1. Si–N bond cleavage by aqueous H2F3⁻ in the silicon nitride cluster model Si(NH2)F2-NHSiH3, extra explicit waters: 3, etchant: 1 M, mechanism: associative: ωB97M-V/SMD//B3LYP-D4 (remark: this method missed its lab check) electronic energy of the reactant complex relative to the separated reactants -38.4 kJ/mol, electronic energy of the first transition state relative to the separated reactants (Si-F forms and H transfer) -32.1 kJ/mol, electronic energy of the first intermediate relative to the separated reactants (adduct) -76.5 kJ/mol, electronic energy of the second transition state relative to the separated reactants (3 H transfers) -66.9 kJ/mol, electronic energy of the second intermediate relative to the separated reactants (adduct) -120.6 kJ/mol, electronic energy of the third transition state relative to the separated reactants (Si-O forms) -101.0 kJ/mol
2. hydroxylated (111) face of MgO carrying 13.1 bridge-bonded OH groups per square nanometer, onto which 4.4 HCl per square nanometer have been adsorbed, removal of one surface atom as H2O(g), cell area 0.92 nm²: RPBE//r2SCAN+rVV10 (remark: not checked against measurements; a rebuilt layer, which a real surface needn't reach; an upper bound) removal energy (at the easiest site found, with any ligands taken from the surface) 0.47 eV
3. vacant O site with 2 N occupying 2 adjacent O sites, near the amorphous SiO2/amorphous InGaZnO4 interface, 6.4 Å from interface 1 on the amorphous InGaZnO4 side: HISS (remark: one site in one model; a metastable level in HSE06; a nearby site is lower; a lower state of another sort isn't counted; includes a wider rearrangement of the stack; the same calculation in HSE06 missed its lab check) transition level above valence band of amorphous InGaZnO4 (+3/+2) 2.23 eV
4. gas-phase reaction Hf(MeCp)2(CH3)2 + SiH(NH2)3 → HfH(MeCp)(CH3)2 + Si(NH2)3(cyclo[C(CH3)CHCHCHCH]), second reactant: a molecular model of a hydride on nitride; surface modeled: silicon nitride: ωB97M-V//ωB97X-D3(BJ) (remark: another of the model's groups binds in the highest saddle, which may lie too low) Eckart tunneling factor at the highest transition state (100 °C) 1, Eckart tunneling factor at the highest transition state (200 °C) 1, Eckart tunneling factor at the highest transition state (300 °C) 1, Eckart tunneling factor at the highest transition state (400 °C) 1
5. amorphous gallium zinc oxide with an atomic Ga:Zn ratio of 2:1, O atom (neighbours Ga at 1.85 Å (which has 4 O), Ga at 1.88 Å (5 O), Ga at 1.93 Å (4 O); 2.61 Å from the defect) at an O vacancy (charge 0; the missing O was bonded to 2 Ga and 1 Zn; nearest metals Ga at 1.4 Å, Zn at 1.7 Å, Ga at 1.8 Å, Zn at 3.3 Å and Ga at 3.5 Å), convolved with a 1 eV broadening function, energies calibrated on the observed peak of ZnO: LAK with a full core hole on r2SCAN geometries (remark: not checked against measurements; a learned potential made the glass) peak cross-section of the O K-edge absorption (1st of 3 peaks) 1.07 Mb, peak cross-section of the O K-edge absorption (2nd of 3 peaks) 0.80 Mb, peak cross-section of the O K-edge absorption (3rd of 3 peaks) 0.72 Mb
6. Q³ α-cristobalite SiO2(101) surface (4.9 SiOH nm⁻²), band of the bend of OH bonded to Hf and Si (one mode per cell) at the reacting site after the step O-HfI3* + H2O → O-HfI2(OH)* + HI (earlier: HfI4 binds at O-H and loses I as HI), simulation cell of 1.6 nm²: PBEsol (remark: not checked against measurements; the product may have lower forms; rough, from few k-points) infrared intensity (per cell, summed over both in-plane directions) 150 km/mol
7. amorphous indium zinc oxide with an atomic In:Zn ratio of 1:3, Zn atom (bonded to 4 O; 3.15 Å from the defect) at two interstitial H from a split H2 (charge 0; as one H on metal and a hydroxyl; the metals nearest to either H are Zn at 1.6 Å, Zn at 1.7 Å, Zn at 2.5 Å, Zn at 2.5 Å and In at 2.7 Å): LAK on r2SCAN geometries (remark: such values missed their lab check; a learned potential made the glass; includes a lasting rearrangement of the glass) quadrupole coupling C_Q of ⁶⁷Zn -12.6 MHz
8. amorphous In-Ga-Zn oxide (In:Ga:Zn = 1:1:2), O atom (bonded to 1 Ga and 3 Zn; 2.92 Å from the defect) at an O vacancy holding one H (charge +1; as H on metal; the missing O was bonded to 2 Ga and 1 Zn; nearest metals Ga at 1.8 Å, Zn at 2.2 Å, Ga at 2.9 Å, Zn at 3.1 Å and Zn at 3.2 Å): r2SCAN (remark: such values missed their lab check; a learned potential made the glass; includes a lasting rearrangement of the glass; the sign means little, as η is near 1) quadrupole coupling C_Q of ¹⁷O 2.48 MHz, field-gradient asymmetry η 0.91
9. Ga-on-Hf substitutional defect near the amorphous HfO2/amorphous In3GaZn2O8 heterointerface, 6-coordinated site (all O) in amorphous In3GaZn2O8, 0.1 Å away from interface 1: HSE06 (remark: one site in one model) net spin moment (charge state +1) 0.00 μB, length of the Ga atom's shortest bond, to O (charge state +1) 1.885 Å, intrinsic atomic orbital (IAO) charge of the Ga atom (charge state +1) 1.03 e
10. pristine NiSi(010) in the Pnma setting with b as the smallest lattice parameter, C atom (bonded to N and 3 C) of intact adsorbed Ta(NtBu)(NEt2)3, coverage 0.44 × 10¹⁴ cm⁻²: PBEsol ΔSCF on r2SCAN+rVV10 geometries (remark: its lab check passed, but had no case like this; the thin slab distorts; the surface is metastable, as it has a lower form; the hole is probably overscreened in this small cell; a charge-transfer final state, so the main line may lie higher) core-level C 1s binding energy (from the Fermi level, calibrated to one measured line) 286.70 eV
11. Si vacancy near the interface of pseudomorphic Si on Si0.75Ge0.25(001), Si side of interface 1, 2.0 Å in, site bound to 4 Si: r2SCAN (remark: one site in one model; shallow levels aren't counted; a nearby site is lower; a lower state of another sort isn't counted) stable charge with the Fermi level at the VBM of Si0.75Ge0.25 0.00 e, stable charge with the Fermi level at the CBM of Si0.75Ge0.25 -2 e
12. monoclinic HfO2 [P2_1/c, monoclinic], Al-for-Hf substitution complexed with an Y-for-Hf substitution (AlHf–YHf), charge -1, spin 1/2, about C1 symmetry, nucleus: Hf with 7 O at 2.02 to 2.31 Å, 2.14 Å from the atom with the most spin: DD-PBE0 on HSE06 geometries (remark: this charge is never the stable one) net spin on the atom (in its Voronoi cell) -0.016 electrons